Bi on Al's site in sapphire (Al2O3) (charge +2) was studied in PBEsol, where its smallest eigenvalue of the on-site force-constant matrix of Bi equals 32.8 eV/Å², its Bi self-force constant in the principal direction of intermediate stiffness equals 41.4 eV/Å² and its on-site spring constant k_max of bismuth in the direction of greatest stiffness equals 41.4 eV/Å².